Calculated properties

hydroxyl-covered (0001) face of alpha-Al2O3 with 15.3 bridged OH groups/nm², band of the antisymmetric C-H stretch of CH3 bonded to Si (6 modes per cell) at the reacting site after the step O-H* + SiMe3Cl → O-SiMe3* + HCl, cell area 1.4 nm² by rev-vdW-DF2 (remark: the product may have lower forms) => average bond length for the stretching mode 1.103 Å
rutile GeO2 [P42/mnm], vacancy on O's site, charge +2, no free-carrier scattering, 1e20 defects/cm³, averaged over directions by r2SCAN + T-matrix and Boltzmann transport (remark: this method missed its lab check on dopants that give free carriers; the defect's scattering is probably a little low; a lower structure may have been missed; this charge state may not be the stable one) => phonon thermal conductivity degradation (T = 300 K) 21 %, defect-induced thermal resistivity at room temperature 5.0 m K/kW
cubic scandium(III) oxide [Ia-3], La dopant on a Sc site, Wyckoff 8a site, 6-fold coordinated by O, mean neighbour distance 2.12 Å by HSE06 => zero-phonon line for electron capture in charge state +1 5.26 eV, relaxation energy for electron capture in charge state +1 1.45 eV, mean phonon energy of the q → q − 1 electron-capture transition with q = +1 63 meV, Huang–Rhys factor (lower bound) for electron capture in the +1 charge state 23.1, classical NMP barrier (e⁻ capture, initial charge state +1) 2.52 eV, luminescence peak if a centre of charge +1 captures an electron radiatively 3.82 eV
gas-phase electron-impact dissociative ionization e + IrO2 → IrO⁺ + O + 2e by B2GP-PLYP-D3(BJ)//ωB97X-D3(BJ) (remark: not checked against measurements; includes a large, rough spin-orbit shift) => thermochemical reaction threshold ΔE(0 K) 15.24 eV
a-SiO2 (4.1 OH/nm²), reaction O-H* + RuO4 → O-RuO3(OH)* at a full inhibitor layer of acetic acid (bound by AcOH + OH* → C2H3O2* + H2O; 3.4 per nm²), less one molecule per cell,, cell footprint 1.45 nm², gas pressure set to 10 Pa by transition-state theory on optB88-vdW//r2SCAN+rVV10 (remark: not checked against measurements; one patch of a glass that a learned potential made; the product can fall back, so it assumes a further step that takes 1 s; the slab has a lower form; with estimated vibrations) => base-10 logarithm of the per-site net rate in s⁻¹ at 150 °C, assuming no competing reactions -19.2, base-10 logarithm of the per-site net rate in s⁻¹ at 250 °C, assuming no competing reactions -17.8, base-10 logarithm of the per-site net rate in s⁻¹ at 350 °C, assuming no competing reactions -16.9
otherwise unpassivated Si(001)-(2×1), reaction Ga(C2H5)2* → GaC2H5* + H* + C2H4(g) (β-hydride elimination; the group's β H atom goes to a surface Si atom that is three or more bonds from its site) at the two atoms of one dimer (Si-Ga(C2H5)2 and Si-H), 2.36 nm² surface cell by r2SCAN+rVV10 (remark: the surface rearranged as it relaxed) => d(H–Si) at the TS (bond formed) 1.62 Å, R(C-H) in the transition-state geometry, bond broken 1.52 Å, transition-state interatomic distance of the Ga–C bond broken in the reaction, smaller of two values 2.26 Å, R(Ga-C) in the transition-state geometry, longer of the two bonds broken 3.27 Å, lower bound on the imaginary mode frequency at the first-order saddle point 594 cm^-1
surface reaction CHNH2(a) → CNH2(a) + H(a) on the Si termination of hexagonal MoSi2(10-11) by harmonic transition-state theory on optB88-vdW//rev-vdW-DF2 (remark: the same calculation in rev-vdW-DF2 missed its lab check on barriers) => log10 of the forward rate coefficient in s⁻¹ at 200 °C 7.5, log10 of the forward rate coefficient in s⁻¹ at 300 °C 8.6, log10 of the forward rate coefficient in s⁻¹ at 400 °C 9.5, lg(k_rev/s⁻¹) at 300 °C, site-normalised, unit coverages 7.1
amorphous oxide with a metal composition of In:Ga:Zn = 1:3:6, H atom (neighbours Zn at 1.71 Å (which has 4 O), Zn at 1.72 Å (4 O); nearest O at 2.43 and 2.46 Å) with the most spin in its sphere at interstitial H (charge 0; as H on metal; nearest metals Zn at 1.7 Å, Zn at 1.7 Å, Ga at 2.5 Å, Zn at 2.9 Å and In at 3.4 Å) by HSE06 on r2SCAN geometries (remark: a learned potential made the glass; the structure isn't a minimum in HSE06; this form is never the stable one in HSE06) => s-channel spin population in the atom's projector augmented-wave sphere 0.225 electrons
low-density amorphous InGaZnO4 (4.75 g/cm³), O atom (bonded to 3 In and 1 Ga; 3.56 Å from the defect) at interstitial H (charge +1; as a hydroxyl; nearest metals In at 2.8 Å, In at 2.8 Å, Ga at 2.8 Å, In at 2.9 Å and Ga at 2.9 Å) by r2SCAN (remark: such values missed their lab check; a learned potential made the glass) => C_Q(¹⁷O) -0.65 MHz, quadrupole asymmetry parameter η 0.80
interstitial O in amorphous In-Ga-Zn-O with an In:Ga:Zn atomic ratio of 2:1:2, at a site where it rests at charge 0 as a peroxide ion, with O bonded to Ga at 2.12 Å, In at 2.23 Å, and O bonded to Ga at 1.94 Å, Zn at 1.97 Å, Fermi level at the conduction band minimum, against ½O2 by HSE06 (remark: a learned potential made the glass; not checked against measurements, and a related check on crystals missed; one site in one model) => E_f (q = 0) 1.05 eV, E_f (q = -2) -0.30 eV
hydroxylated m-ZrO2(001) (7.5 bridging OH nm⁻²), reaction O-H* + Hf(NMe2)4 → O-Hf(NMe2)3* + HNMe2 (first ligand exchange), 1.07 nm² surface cell by ωB97M-V//r2SCAN+rVV10 (remark: not checked against measurements; crowded by its periodic images) => adsorption energy before reaction (negative if bound) -2.57 eV
ZrCuSi2 [P4/nmm], r2SCAN lattice parameters and atomic positions by r2SCAN + Boltzmann transport with a constant relaxation time (remark: this method missed its lab check on Hall coefficients for a constant mean free path) => ordinary low-field Hall coefficient RH for B ∥ a at 295 K (negative for electrons) 4.80 ×10⁻¹⁰ m³/C, 295 K low-field ordinary Hall coefficient (B along c, electrons negative, holes positive) 0.350 ×10⁻¹⁰ m³/C, direction-averaged ordinary low-field Hall coefficient RH at 295 K (negative for electrons) 3.32 ×10⁻¹⁰ m³/C
polar Pca2₁ HfO2 containing Sr on 3.12% of cation sites together with compensating O-site vacancies on 1.56% of O sites, (001) film, +1% epitaxial strain, one Hf31SrO63 SQS supercell by LDA (remark: not checked against measurements) => orientationally averaged static dielectric constant, clamped cell 22.1, out-of-plane static dielectric constant at fixed strain 22.3, direction-averaged optical permittivity 5.10, static dielectric constant along the long a axis at fixed strain 19.9, constant-strain static dielectric constant, b-axis component 24.1, static relative permittivity εr along the polar c-axis at constant strain 22.3
P42/nmc-phase Hf0.5Zr0.5O2 whose cation sites are 6.25% Mg and whose O sites are 3.12% vacant, the vacancies compensating the dopant, zero stress, one Hf15Zr15Mg2O62 special quasirandom structure (SQS) by r2SCAN+rVV10 (remark: the tetragonal cell is distorted, and is tetragonal only on average) => mean BEC of Mg 2.25 e, mean BEC of Hf 5.20 e, mean BEC of Zr 5.32 e, mean BEC of O -2.62 e
interstitial H near the a-HfO2/a-SiO2 interface, 4.0 Å inside a-HfO2 from interface 2, coordinated by 1 O (q = +1) or 3 Hf (q = -1) by HSE06 (remark: one site in one model; the H stays a proton, with its electrons on the stack's own atoms) => net spin magnetic moment in charge state 0 1 Bohr magnetons, nearest-neighbour distance of the H atom (H–O), q = 0 0.971 Å, q_IAO(H), charge state 0 0.39 e, maximum on-site spin moment from Hirshfeld partitioning, on Hf, charge state 0 0.49 Bohr magnetons
AlN(0001), with NH2 on three in four of the top Al atoms and NH3 on the rest, dicarbonyl(methylcyclopentadienyl)(nitrosyl)molybdenum adsorbed, 1.00 nm² cell by r2SCAN+rVV10 (remark: the polar slab has an unscreened field) => nearest-neighbor distance from the molecule's H to surface N 2.33 Å, net Bader charge of the adsorbed molecule -0.03 e
N(ads) on Mo(110) predosed with Si to 16.9 atoms per nm², surface cell area 1.12 nm² by r2SCAN+rVV10//rev-vdW-DF2 (remark: the same calculation in rev-vdW-DF2 missed its lab check on clean surfaces) => formation energy (reference species: NH3(g), H2(g)) 0.05 eV, change in adsorption energy relative to the clean surface (positive = weaker binding) 1.00 eV
Zr2Al2O7 in the amorphous state, reaction Al-O + NH3 → Al-NH2 + H-O of one molecule with one Al-O bond, one representative site: d(Al–O) = 1.85 Å, attacked Al neighbors 6 O, leaving O neighbors 2 Al + 1 Zr, ∠Al–O–X = 111°, 114° from this bond by r2SCAN on r2SCAN+rVV10 geometries (remark: the same calculation in r2SCAN+rVV10 missed its lab check on reaction energies; a learned potential made the glass; other bonds change too; the search is unsure in glasses with a metal; the attacked bond doesn't fully break) => ΔEr with respect to the isolated gas molecule and the empty glass host (exothermic if < 0) 1.77 eV
Y3Os8B6 [Fmmm], r²SCAN geometry, a < b < c setting by r2SCAN => average carrier speed at the Fermi level 2.98 ×10⁵ m/s
reaction Rh(acac)2* → Rh(acac)* + acac* on Si-terminated MnP-type RhSi(011) (axes b < a < c), acac: acetylacetonate by rev-vdW-DF2 => dTS(Rh-O), breaking bond 3.06 Å, TS imaginary mode frequency with a frozen slab (absolute value) 72 cm^-1, q_ads(TS), net Bader charge -2.01 e, ZPVE correction to the forward barrier height 0.00 eV
the gas-phase dissociative ionization e⁻ + EtOH → C2H5 + OH⁺ + 2 e⁻, parent molecule: ethanol by B2GP-PLYP-D3(BJ)//ωB97X-D3(BJ) (remark: this method's mean absolute error is over its lab check's limit) => thermochemical reaction threshold ΔE(0 K) 16.80 eV
Ca and Si co-doped wurtzite AlN (16.7% and 16.7% of cation sites, respectively), (0001) film, +3% epitaxial strain, one Al32Ca8Si8N48 SQS supercell by PBEsol (remark: the same calculation in r2SCAN+rVV10 missed its lab check) => electromechanical coupling coefficient k_t² 12.9 %
Y/Sc co-doped HfO2 (3.12/3.12 cat.%, antipolar o-phase, Pbca) with 1.56% of its O sites vacant for charge balance, zero stress, one Hf30YScO63 special quasirandom structure (SQS) by r2SCAN+rVV10 => Bader charge of Y (average) 2.25 e, Bader charge of Hf (average) 2.73 e, Bader charge of Sc (average) 2.09 e, Bader charge of O (average) -1.37 e
CH3CH(CH3)OH adsorbed on the Ru(0001) surface at an ethylbenzene precoverage of 1.3 nm⁻², 1.59 nm² cell, PhEt: ethylbenzene by rev-vdW-DF2 (remark: this method missed its lab check on clean surfaces; the clean surface's cell may differ in width) => change in adsorption energy relative to the clean surface (positive = weaker binding) 0.13 eV